DFT results

- interstitial H near the interface of amorphous HfO2 on monolayer WSe2, 6.7 Å into the amorphous HfO2 from interface 2, bonded to 1 O at charge +1, bonded to 2 Hf at charge -1: TASK (remark: one site in one model; shallow levels aren't counted) energetically favored charge state with EF at the top of the valence band of monolayer WSe2 1 e, charge state with the lowest formation energy for EF at the CBM of ML WSe2 -1 e